First-principles data

Formula, System, Functional, Remark, Ionization energy [eV]
WSSe, sheet, PBE0@PBE, doubtful, 6.08
InSbSeTe2, "sheet, under an in-plane biaxial strain of +0.5%", DFT-PBE, doubtful, 5.41
ZrNCl (zirconium nitride chloride), "sheet, -1.5% in-plane uniaxial strain perpendicular to the shortest lattice vector", PBE0@PBE, -, 7.72
W2MoS3Se3, "sheet, uniaxial strain of +3.6% in the sheet plane, transverse to the shortest primitive vector, no Poisson relaxation", DFT-r2SCAN, doubtful, 5.49